Mo2RuB2 in Pnnm, r2SCAN structure, axes c < a < b | PBEsol + Boltzmann transport with a constant mean free path (remark: the same calculation in r2SCAN missed its lab check; the mean Hall coefficient's sign depends on the scattering that is assumed; so anisotropic that a polycrystal's value can lie far from the mean) | ordinary weak-field Hall coefficient at 295 K (negative if electron-like) (field along a) -1.76 ×10⁻¹⁰ m³/C | ordinary weak-field Hall coefficient at 295 K (negative if electron-like) (field along b) 1.68 ×10⁻¹⁰ m³/C | ordinary weak-field Hall coefficient at 295 K (negative if electron-like) (field along c) 0.933 ×10⁻¹⁰ m³/C | ordinary weak-field Hall coefficient at 295 K (negative if electron-like) (averaged over directions) 0.286 ×10⁻¹⁰ m³/C
amorphous InGaZnO₄ with a low mass density of 5.53 g cm⁻³, In atom (bonded to 6 O; 2.69 Å from the defect) at interstitial H (charge -1; as a hydroxyl; nearest metals In at 2.5 Å, In at 2.7 Å, Zn at 2.7 Å, In at 2.7 Å and In at 2.9 Å) | r²SCAN (remark: such values missed their lab check, which had only other elements; a learned potential made the glass; metals trap two of the electrons, and in HSE06 such forms are almost never as stable as charge +1; includes a lasting rearrangement of the glass) | quadrupole coupling C_Q of ¹¹⁵In 148 MHz | field-gradient asymmetry η 0.38
gas-phase DEA reaction BF(OH) + e⁻ → B(OH) + F⁻ | ωB97M-V//ωB97X-D3(BJ) (remark: not checked against measurements) | thermochemical threshold energy at 0 K 1.61 eV
zinc blende gallium arsenide in F4̄3m, #216, W dopant on a Ga site, +1 charge state with 2 unpaired e⁻ | HSE06 | on-site force constant of W (in any direction) 17.1 eV/Å²